Simulation summary

According to r2SCAN, Ni₂Cu (P2/m) has a density of states within about 0.2 eV of the Fermi level of 0.902 states/eV per atom, a spin polarisation near the Fermi level of -64.19 % and a largest spin moment on one atom of 0.686 μB.

At the PBEsol level, HfSnPtTe₆ (Cm) shows a density of states within about 0.2 eV of the Fermi level of 0.322 states/eV per atom.

According to OFR2, Ta₂SiGe₃ (C2) has a density of states within about 0.2 eV of the Fermi level of 0.289 states/eV per atom.

At the HSE06 level, Cu3AsS4 (P-43m) (+3% uniaxial strain along [001]) shows a density of states within about 0.2 eV of the Fermi level of 0.099 states/eV per atom.

According to LDA, ScP (P6₃/mmc) has a density of states within about 0.2 eV of the Fermi level of 0.177 states/eV per atom and a mean Fermi velocity of 4.809 10⁵ m/s.

According to OFR2, Ti2ZrC (P63/mmc) has a density of states within about 0.2 eV of the Fermi level of 0.675 states/eV per atom.

At the TASK level, Hf₄Fe₃Co (P4/mmm) shows a density of states within about 0.2 eV of the Fermi level of 0.660 states/eV per atom, a spin polarisation near the Fermi level of -31.61 % and a largest spin moment on one atom of 2.075 μB.

At the HSE03+SOC level, AuSi₄Sb₂ (C2/m) shows a density of states within about 0.2 eV of the Fermi level of 0.257 states/eV per atom.

According to LDA, HfZr₄Zn₅ (P4/mmm) (under uniaxial strain of +1.6% in the [100] direction) has a density of states within about 0.2 eV of the Fermi level of 0.306 states/eV per atom.

At the r2SCAN level, Hf₄Fe₃Rh (Pmmm) shows a density of states within about 0.2 eV of the Fermi level of 0.510 states/eV per atom, a spin polarisation near the Fermi level of 51.19 % and a largest spin moment on one atom of 1.044 μB.

According to r2SCAN, InGaSb₂ (R3̄m) has a density of states within about 0.2 eV of the Fermi level of 0.566 states/eV per atom and a mean Fermi velocity of 8.913 10⁵ m/s.

At the r2SCAN level, Hg₇In (Fm3̄m) shows a density of states within about 0.2 eV of the Fermi level of 0.187 states/eV per atom, an elastic constant C11 of 26.03 GPa, an elastic constant C12 of 20.71 GPa and an elastic constant C44 of 4.91 GPa.

At the r2SCAN level, CaCuO₂ (P2₁/m) (under 2 GPa pressure) shows a density of states within about 0.2 eV of the Fermi level of 0.229 states/eV per atom.

According to PBEsol, Te (Pm3̄m) has a density of states within about 0.2 eV of the Fermi level of 0.542 states/eV per atom and a mean Fermi velocity of 16.31 10⁵ m/s.

According to PBEsol, Sr₃Zn (P4/mmm) has a density of states within about 0.2 eV of the Fermi level of 0.910 states/eV per atom and a mean Fermi velocity of 3.463 10⁵ m/s.

According to LDA, Cu₃In₂Sn (Amm2) has a density of states within about 0.2 eV of the Fermi level of 0.367 states/eV per atom.

According to HSE06, TaNb₃Co₂Si₄ (Cm) has a density of states within about 0.2 eV of the Fermi level of 0.418 states/eV per atom.

According to PBEsol, Heusler MnNi₂Sb (under uniaxial strain of +1% in the [001] direction) has a density of states within about 0.2 eV of the Fermi level of 0.549 states/eV per atom, a mean Fermi velocity of 4.532 10⁵ m/s, a spin polarisation near the Fermi level of -10.86 %, a largest spin moment on one atom of 3.490 μB, an energy relative to the unstrained cell of -0.116 meV/atom and a uniaxial stress, positive in tension of -0.120 GPa.

According to HSE06, HfFe5 (F-43m) (+2% biaxial strain in the (001) plane, other dimensions held) has a density of states within about 0.2 eV of the Fermi level of 0.178 states/eV per atom, a spin polarisation near the Fermi level of 52.27 % and a largest spin moment on one atom of 3.158 μB.

At the PBEsol level, NiGe (C2/m) shows a density of states within about 0.2 eV of the Fermi level of 0.388 states/eV per atom.

According to LAK, Y4BiSb3 (Cmmm) has a density of states within about 0.2 eV of the Fermi level of 0.116 states/eV per atom.

According to PBEsol, Hf₂TlC MAX phase (under uniaxial strain of -3% in the [0001] direction) has a density of states within about 0.2 eV of the Fermi level of 0.258 states/eV per atom, an energy relative to the unstrained cell of 12.96 meV/atom and a uniaxial stress, positive in tension of -7.535 GPa.

According to vdW-DF3-opt2, Ag4Mg5Tl (P4/mmm) (+4.5% biaxial strain in the (001) plane, other dimensions held) has a density of states within about 0.2 eV of the Fermi level of 0.316 states/eV per atom.

According to revTPSS, CrRh4 (I4/m) has a density of states within about 0.2 eV of the Fermi level of 1.022 states/eV per atom, a spin polarisation near the Fermi level of 23.36 % and a largest spin moment on one atom of 2.263 μB.